Simulation summary

| formula | space group | case | theory | result | lab value |
|---|---|---|---|---|---|
| tetragonal CrCa<sub>2</sub>O<sub>3</sub>I | #129 | - | r2SCAN+rVV10 | net spin moment 0.43 μ_B/atom | - |
| Ca3MgIn16 | Pm | - | DFT-PBEsol | density of states within about 0.4 eV of the Fermi energy 0.455 states/eV per atom | - |
| tetragonal CoHfYGe<sub>2</sub> | #119 | - | MGGAC | theoretical bandgap energy 0.00 eV | - |
| monoclinic GaIn<sub>5</sub>Se<sub>6</sub> | #8 | (001)-plane biaxial strain: +1% | HSE06+D3 | a-axis lattice constant 20.92 Å; b-axis lattice constant 4.017 Å; lattice parameter c 8.772 Å; volumetric mass density 5.225 g/cm3; average nearest-neighbor distance ⟨d<sub>NN</sub>⟩ 2.601 Å; shortest Se–neighbor distance in the first coordination shell 2.470 Å | - |
| tetragonal Ni<sub>2</sub>Fe<sub>3</sub> | #123 | - | DFT (LDA) | net spin moment 1.70 μ_B/atom | Fe0.6Ni0.4 (alloy, Fm-3m): saturation moment per atom = 1.82 μB |
| orthorhombic Bi<sub>5</sub>As<sub>4</sub>Te | #71 | at 2 gigapascals | mBEEF | density of states within about 0.2 eV of the Fermi energy 0.349 states/eV per atom | - |
| rock-salt NbC | Fm-3m | - | TPSS | density of states within about 0.2 eV of the Fermi energy 0.362 states/eV per atom; avg. Fermi velocity v<sub>F</sub> 8.163 10⁵ m/s | - |
| tetragonal Ni<sub>2</sub>FeTa | #139 | - | EAM (force field) | bulk elastic modulus 211 GPa | - |
| trigonal PtZr<sub>3</sub>S<sub>6</sub>Se<sub>2</sub> | #156 | - | vdW-DF-C09 | theoretical bandgap energy 0.44 eV | - |
| cubic LaB<sub>6</sub> (lanthanum hexaboride) | #221 | - | DFT-PBEsol | Poisson's ratio from the Hill-averaged bulk and shear moduli 0.205; isotropic aggregate V<sub>P</sub> 8.627 km s⁻¹; polycrystalline shear wave velocity 5.257 km s⁻¹; Debye temperature from elastic constants 800.7 K | Poisson's ratio = 0.2, Debye temperature = 404 K (298 K, from elastic constants) |
| rhombohedral GaInP<sub>2</sub> | #160 | R3m configuration, 38% heteroatomic pairs | DFT-PBEsol | relative energy vs. the R3m ordering with 25% heteroatomic pairs 0.329 meV/atom | - |
| trigonal PdCo<sub>2</sub>Pt | #156 | - | DFT-PBEsol | density of states within about 0.2 eV of the Fermi energy 0.869 states/eV per atom; avg. Fermi velocity v<sub>F</sub> 3.834 10⁵ m/s; degree of spin polarisation around E<sub>F</sub> -53.55 %; maximum local spin moment 1.820 μ_B; orbital magnetic moment μ<sub>L</sub> of the most magnetic species 0.094 μ_B; Hill shear modulus 95.92 GPa | - |
| hexagonal AlPtV | #194 | cell parameters taken from MnPtAl | MACE-MPA-0 (machine-learned potential) | Hill shear modulus 36.31 GPa; Hill Young's modulus E<sub>H</sub> 100.0 GPa; c<sub>11</sub> 271.6 GPa; c<sub>12</sub> 161.4 GPa; c<sub>13</sub> 77.71 GPa; c<sub>33</sub> 150.0 GPa | - |
| monoclinic Sn<sub>2</sub>TiWSe<sub>8</sub> | #12 | cell parameters taken from WTiSn<sub>2</sub>S<sub>8</sub> | DFT-PBEsol | theoretical bandgap energy 0.00 eV | - |
| rhombohedral Hg<sub>2</sub>Cd<sub>2</sub>MgS<sub>5</sub> | #160 | at 2 gigapascals | revTPSS | conduction-band effective mass 0.09 m₀ | - |
| Ga4AlB3P8 | Pmm2 | - | hybrid DFT (HSE06) | theoretical bandgap energy 1.19 eV | - |